At the transition-state theory on ωB97M-V//r2SCAN+rVV10 level, HfCl4 adsorbed on a full inhibitor layer of benzotriazole (bound by benzotriazole + NH2* → C6H4N3* + NH3; 3.4 per nm²) on a-Si3N4 slab terminated by NH2 (4.3 nm⁻²) and NH (4.3 nm⁻²) (in-plane cell area 1.16 nm²) (remark: not checked against measurements; one patch of a glass that a learned potential made; the slab has a lower form; with estimated vibrations) shows an Arrhenius E_a for molecular desorption at 250 °C of 0.65 eV, a common logarithm of k_des in s⁻¹ for the molecularly adsorbed species leaving intact at 150 °C of 8.7, a common logarithm of k_des in s⁻¹ for the molecularly adsorbed species leaving intact at 250 °C of 10.2 and a common logarithm of k_des in s⁻¹ for the molecularly adsorbed species leaving intact at 350 °C of 11.2. According to PBEsol, a lone Co adatom on the Ta-alloyed Ru(0001) surface, with Ta in 25% of top-layer sites (remark: not checked against measurements; the added element's arrangement is assumed) has a lowest hopping diffusion barrier of 0.591 eV. At the ωB97M-V/SMD//B3LYP-D4 level, the aqueous cleavage of the Ge-Si bond of Ge(OSiH3)3-SiH3 (a cluster model of SiGe under its native oxide) by F⁻ (1 M etchant, 3 more waters treated explicitly, associative channel) (remark: this method missed its lab check; the change with temperature is unreliable; B3LYP-D4 and ωB97M-V disagree, so the saddle may be misplaced; ωB97M-V's barriers for Ge and SiGe are far above those from measured etch rates) shows an activation free energy at 80 °C (largest rise from the reactants or any earlier minimum) of 172.1 kJ/mol and a log10(k_Eyring/s⁻¹) per bond at 80 °C with 1 mol/L etchant of -12.6. According to rev-vdW-DF2//r2SCAN+rVV10, the reaction Ru(EtCp)(NC4H4) → C11H12NRu* + H* (by C-H scission; Ru(EtCp)(NC4H4) = (ethylcyclopentadienyl)(pyrrolyl)ruthenium) on bare Mo(110) surface (in-plane cell area 1.12 nm²) (remark: r2SCAN+rVV10 missed its lab check on barriers; the adsorbed molecule has a nearly broken bond) has a reaction barrier from the adsorbed state of 0.55 eV.